The (010) surface of TaW2Ge2Si4 in Cm (9.2 Å thick film) was studied in DFT (PBEsol), where its work function equals 4.4 eV.

Within DFT (PBE), the (110) surface of L10 NiFe in P4/mmm (8.7 Å thick film) is found to have a work function of 4.3 eV.

The (0001) surface of Mn3Sn in P63/mmc (8.6 Å film) was studied in DFT (PBE), where its work function equals 4.4 eV.

An isolated sheet of Ti2Te2P in R-3m (layer count 1) was studied in rev-vdW-DF2, where its work function equals 5.1 eV.

The (111) surface of L12 AlFe3 (10.4 Å thick film) was studied in r²SCAN+rVV10, where its work function equals 4.9 eV.

Within DFT (PBEsol), the (110) surface of C11b tungsten silicide (4.5 Å thick film) is found to have a work function of 4.5 eV. As measured, WSi2 (I4/mmm) has a work function of 4.62 eV.

Within r2SCAN meta-GGA, the (100) surface of Hf5ZrN6 in C2/m (6.8 Å thick film) (remark: doubtful) is found to have a work function of 2.1 eV.

The (110) surface of TiMoCoAu in P4mm (6.7 Å thick film) was studied in DFT (PBE), where its work function equals 4.5 eV.

Within DFT (PBE), the (100) surface of C54 titanium disilicide in Fddd (3.6 Å thick film) is found to have a work function of 3.9 eV. In experiments on TiSi2 (Fddd), the work function is 4 eV.

Within DFT (PBEsol), the (100) surface of GaPb2Sn2 in P2/c (6.1 Å thick film) is found to have a work function of 3.7 eV.

Within r2SCAN meta-GGA, the (100) surface of AuTlSe2 in I-4m2 (9.1 Å thick film) (remark: doubtful: the cells may differ in a second way, such as a distortion that only some of them made, so their differences needn't come from the stated change) is found to have a work function of 4.7 eV.

Within r2SCAN meta-GGA, the (10-10) surface of AuZnGa in P-62m (6.3 Å thick film) is found to have a work function of 4.5 eV.

Within r2SCAN meta-GGA, the (110) surface of CsCl-type IrAl (12.7 Å thick film) is found to have a work function of 5.1 eV.

An isolated sheet of ZrTiSe2Te2 in Pm (2L) was studied in DFT-LDA (remark: doubtful), where its work function equals 5.1 eV.

A (10-10) film of Ta2C (about 8 Å thick, with Nb for the outermost Ta) was studied in DFT (PBE), where its work function equals 3.3 eV.

Within DFT (PBE), the (010) surface of IrNiSi2 in Pmc2_1 (12.0 Å thick film) is found to have a work function of 4.6 eV.